First-principles data

Q: What does DFT-r2SCAN give for Ca3Au3Ga8 in C2/m?
A: The ratio of absorption cross-section to particle volume for a small sphere suspended in water at wavelengths of 400 to 700 nm is 14 μm²/μm³ and the ratio of absorption cross-section to particle volume for a small sphere suspended in water at wavelengths of 700 to 1350 nm is 3.5 μm²/μm³.

Q: What does DFT-r2SCAN give for Nb2WRh in P4/mmm?
A: The ratio of absorption cross-section to particle volume for a small sphere suspended in water at wavelengths of 400 to 700 nm is 10 μm²/μm³ and the ratio of absorption cross-section to particle volume for a small sphere suspended in water at wavelengths of 700 to 1350 nm is 2.7 μm²/μm³.

Q: What does DFT-r2SCAN give for Hf3CoAl3Si2 in P-62m?
A: The ratio of absorption cross-section to particle volume for a small sphere suspended in water at wavelengths of 400 to 700 nm is 11 μm²/μm³ and the ratio of absorption cross-section to particle volume for a small sphere suspended in water at wavelengths of 700 to 1350 nm is 4.2 μm²/μm³.

Q: What does DFT-r2SCAN give for La3AgIn3Ge2 in P-62m?
A: The ratio of absorption cross-section to particle volume for a small sphere suspended in water at wavelengths of 400 to 700 nm is 13 μm²/μm³ and the ratio of absorption cross-section to particle volume for a small sphere suspended in water at wavelengths of 700 to 1350 nm is 4.3 μm²/μm³.